DFT results

Within mBEEF, a neutral Ti vacancy (site 1 of 2) in Ti4AlSiC2 (space group P-6m2) (32-atom cell) is found to have a DOS within ~0.4 eV of EF of 0.405 states/eV per atom.
The (1 0 0) surface of Ta₃WMo₂ (space group Cmmm, #65) (6.9 Å thin film) was studied in r²SCAN+SOC (remark: doubtful), where its DOS within ~0.2 eV of EF equals 1.044 states/eV per atom.
An antimony substitutional on silicon (Sb_Si) (site 2 of 2) in MgBeSi₂P₄ (space group I4̄, #82) (1 of 10 replaced) was studied in TASK, where its calculated largest spacing between adjacent energy levels near the Fermi level equals 1.339 eV and its calculated electronic gap between occupied and empty levels equals 0.068 eV.
The (101̄0) surface of Cu₂Al (space group P3̄m1, #164) (14.2 Å thin film) was studied in r2SCAN (remark: doubtful: the cells may differ in a second way, such as a distortion that only some of them made, so their differences needn't come from the stated change), where its surface energy σ equals 1.65 J/m2.
The (110) surface of Ti3GeC (space group Cmcm) (12.1 Å film) was studied in r2SCAN, where its E_vac − EF equals 3.50 eV.
Within r²SCAN+SOC, the (1 1 0) surface of BaSr₂Zn (space group P4mm, #99) (5.7 Å thin film) (remark: doubtful: it includes the strain energy of another functional's geometry) is found to have a surface energy σ of 0.40 J/m2.
Within HSE06+D3(BJ), SnAsSe₃ (space group P6₃mc, #186) is found to have a DOS within ~0.2 eV of EF of 0.410 states/eV per atom.
L21 MnCo₂Al was studied in LDA, where its total magnetic moment per atom equals 1.00 Bohr magnetons per atom. As measured, it has a saturation moment per atom of 1.01 μB (bulk).
La4Sn3 (space group I-43d) was studied in optB86b-vdW, where its DOS within ~0.4 eV of EF equals 0.674 states/eV per atom.
Zn substituting for In in InSiTe3 (space group P-31m) (1 in 6) was studied in rVV10, where its calculated electronic gap between occupied and empty levels equals 0.000 eV.
The (0 1 0) surface of Y₂Hf₂N₃ (space group C2/m, #12) (6.7 Å thin film) was studied in PBEsol, where its surface energy σ equals 2.11 J/m2.
Within r2SCAN, the (110) surface of Ti4AgAl5 (space group P4/mmm) (4.0 Å film) is found to have a DOS within ~0.2 eV of EF of 1.312 states/eV per atom.
A neutral indium vacancy defect (Vac_In) (next to 6 In, 1 Ni and 7 Rh) in Rh₅NiIn₆ (space group P2/m, #10) (24-atom supercell) was studied in r2SCAN, where its mean radial shift ⟨Δr⟩ of the defect's first neighbours (negative if inward) equals -0.008 Å and its maximum atomic displacement in the host lattice equals 0.178 Å.
An antimony substitutional on tellurium (Sb_Te) in Cu₂HgSiSe₂Te₂ (space group C2, #5) (1 of 8 replaced) was studied in MACE-MPA-0 (machine-learned potential), where its substitution energy E_sub equals 0.62 eV.
Within HISS, W substituting for Mn in a sheet of MgMn2O8 (1 in 6) is found to have a net spin magnetisation per cell of 1 Bohr magnetons.
A neutral oxygen vacancy defect (Vac_O) (site 2 of 3) in BaO₆Br₂ (space group C2/c, #15) (vs. pure elements, 36 atoms/cell) was studied in HSE06, where its E_form equals 0.65 eV.
A neutral vanadium vacancy defect (Va_V) (site 1 of 2) in Ta₂WV₃C₆ (space group C2/m, #12) (vs. pure elements, 24 atoms/cell) was studied in mBEEF (remark: doubtful: it includes the strain energy of another functional's geometry), where its E_form equals 4.14 eV.
Within PBEsol+DMFT, an aluminum substitutional on manganese (Al_Mn) in CsMnAs (space group P4/nmm, #129) (1 of 8 replaced) is found to have a maximum dynamically screened moment of a d shell in the paramagnetic state of 3.594 Bohr magnetons and a max. instantaneous d moment of 3.738 Bohr magnetons.
Within HSEsol, the (0 0 1) surface of Y₃Te₂S₂ (space group C2/m, #12) (7.2 Å thin film) is found to have a calculated VBM–CBM gap of 0.00 eV.
The (1 0 0) surface of CdHgZnS₃ (space group P2₁, #4) (18.1 Å thin film) was studied in LDA (remark: doubtful: it includes the strain energy of another functional's geometry), where its surface energy σ equals 0.43 J/m2.
Within TM, the (1 0 0) surface of Zn₂AlNO₂ (space group Cmc2₁, #36) (4.7 Å thin film) is found to have a CBM depth below vacuum of 3.35 eV.
Within PBEsol, a (001) film of MgYPd (about 13 Å thick (on the ordered crystal's own axes), with La for the outermost Y) is found to have a DOS within ~0.2 eV of EF of 0.773 states/eV per atom.
The (1 0 0) surface of LaCuIrGe₂ (space group I4̄m2, #119) (8.3 Å thin film) was studied in SevenNet-0 (machine-learned potential), where its surface energy σ equals 0.78 J/m2.
A neutral cobalt vacancy defect (Vac_Co) in Ta₂CoAl₃ (space group R3̄m, #166) (24-atom supercell) was studied in r2SCAN, where its mean radial shift ⟨Δr⟩ of the defect's first neighbours (negative if inward) equals -0.059 Å and its maximum atomic displacement in the host lattice equals 0.085 Å.
LuSc₅IrO₁₂ (space group P1, #1) was studied in MACE-MPA-0+D3(BJ) (machine-learned potential), where its Hill shear modulus equals 67.75 GPa, its Young's modulus (Voigt–Reuss–Hill average) equals 178.5 GPa, its frequency of the highest optical mode at Γ in the computed cell equals 673.5 cm-1, its energy of mixing ΔE_mix (reference states: Sc₆IrO₁₂ and Lu₆IrO₁₂, both in space group R3̄) equals 1.999 meV per atom, its ν_VRH equals 0.318 and its longitudinal acoustic velocity (polycrystalline average) equals 6.556 km/s.
Within r²SCAN+rVV10, the (0 0 1) surface of NiSeS (space group P2₁3, #198) (5.7 Å thin film) (remark: doubtful: it includes the strain energy of another functional's geometry) is found to have a surface energy σ of 0.49 J/m2.
Within r2SCAN, Ga4Ta3NbO16 (space group C2) is found to have an electron band mass of 1.14 m₀.
A hafnium substitutional on scandium (Hf_Sc) (14-fold site) in Sc₃Rh₄Zn (space group R3̄m, #166) (1 of 12 replaced) was studied in r2SCAN, where its lattice parameter a equals 4.462 Å, its c equals 21.80 Å, its ⟨d⟩ from the doped site to its 14 NNs equals 2.914 Å and its relative change in volume per atom equals 0.268 %.
The (001) surface of MnP-type FeAs (space group Pnma) (5.9 Å film) was studied in PBEsol (remark: not the ground state), where its DOS within ~0.2 eV of EF equals 1.082 states/eV per atom, its spin polarisation of the electronic states near the Fermi level equals -41.25 % and its maximum spin magnetic moment on a single atom equals 1.940 Bohr magnetons.
Within MVS, the (1 1 0) surface of ZrPdIn₂ (space group P4/mmm, #123) (9.1 Å thin film) is found to have a DOS within ~0.2 eV of EF of 0.591 states/eV per atom.
The (1 0 0) surface of orthorhombic AgAlO₂ (10.7 Å thin film) was studied in HSE06, where its ionization potential equals 6.08 eV.
Within HSE06, the (10-10) surface of ScRhAs (space group P-62m) (11.4 Å film) is found to have a DOS within ~0.2 eV of EF of 0.508 states/eV per atom.